Compound & System & Functional & Remark & Fermi level, counted upwards from the conduction band minimum, at which the ion takes two electrons and parts into a neutral O vacancy and a distant ion (charge +1) [eV] \\
\hline
one Cl atom replacing one O atom in a-InGaZnO$_4$ cooled at a rate of 3 K ps⁻¹ & at an O site originally bonded to Ga at 1.84 Å, In at 2.06 Å, In at 2.12 Å & HSE06 (relaxed in HSE06) & a learned potential made the glass; not checked against measurements; one site in one model & 0.24 \\